BiPO₄ in Cmcm
functional: HSE06@PBE
theoretical min. direct gap: 5.531 eV

In₂GaAlN₄ in I-4, under biaxial strain of +3% in the (001) plane
functional: PBE+D3
theoretical min. direct gap: 0.682 eV

CdMgSSe in Pmm2
functional: r²SCANh
theoretical min. direct gap: 2.727 eV

MgSnZn2O4 in C2/m
functional: HSE06@PBE
theoretical min. direct gap: 2.242 eV

spinel CdSc₂S₄
functional: B3LYP
theoretical min. direct gap: 2.307 eV
measured: optical gap 2.3 eV (spinel, optical absorption)

NbFeSb in F-43m, uniaxially strained by +3% along [001]
functional: GLLB-SC
theoretical min. direct gap: 1.855 eV

AuScSSe in R3m
functional: GGA-PBE
theoretical min. direct gap: 1.143 eV

InGaO3 in P63/mmc
functional: r²SCAN
theoretical min. direct gap: 2.409 eV
measured: InGaO3 (β-Ga2O3 type, C2/m): band gap 3.3 eV (approximate)

orthorhombic BaBr2 in Pnma
functional: GGA-PBEsol
theoretical min. direct gap: 4.407 eV

Pb₂TiSnO₆ in P4mm
functional: PBEsol0
theoretical min. direct gap: 4.102 eV

ScIn₃N₄ in Pm-3m, +2.4% [111] uniaxial strain, lateral dimensions fixed
functional: PBE0
remark: doubtful: the step to a band edge, which was taken from another method's bands, may not hold here
theoretical min. direct gap: 1.946 eV

NaI in Fm-3m
functional: HSE06+D3(BJ)
theoretical min. direct gap: 4.609 eV
measured: band gap 5.9 eV

TlGaTi₂S₆ in Pmm2
functional: HSE03
theoretical min. direct gap: 1.159 eV

BaMgTi₂O₆ in Pmm2
functional: HSE
theoretical min. direct gap: 4.708 eV

In₃GaAl₂Sb₆ in Cm
functional: GGA-PBEsol
remark: doubtful: the gap is so narrow that the bands may be crossed or inverted
theoretical min. direct gap: 0.101 eV

Ga₃AlP₂As₂ in Cm, uniaxially strained by +1.5% along [001]
functional: HSEsol
theoretical min. direct gap: 1.686 eV

HfPtSi in F-43m
functional: GW (G0W0 from PBE)
theoretical min. direct gap: 2.673 eV

rutile NiF₂ in P4₂/mnm, under biaxial strain of +1.6% in the (001) plane
functional: HSE
theoretical min. direct gap: 5.933 eV
largest on-site spin moment: 1.782 μ_B
measured: unstrained NiF2 (P42/mnm): band gap 9.0 eV; unstrained NiF2 (tetragonal, P42/mnm): ordered moment 2 μB (for Ni, 23 K)

BaSr₂Sn₃O₆ in C2
functional: HSE03
theoretical min. direct gap: 0.544 eV

ScInN₂ in R-3m, at a pressure of 2 GPa
functional: HSE
theoretical min. direct gap: 3.884 eV

SnSiGe₂ in Cm
functional: SCAN
remark: doubtful: the gap is so narrow that the bands may be crossed or inverted
theoretical min. direct gap: 0.095 eV

K2TlSbBr6 in Fm-3m
functional: GGA-PBE
theoretical min. direct gap: 1.270 eV

ScYN₂ in P3m1, constrained to the ScInN₂ lattice
functional: HSE
theoretical min. direct gap: 4.122 eV

SnGe4Te5 in I4/mmm, at 4 GPa
functional: GGA-PBEsol
remark: doubtful: the gap is so narrow that the bands may be crossed or inverted
theoretical min. direct gap: 0.023 eV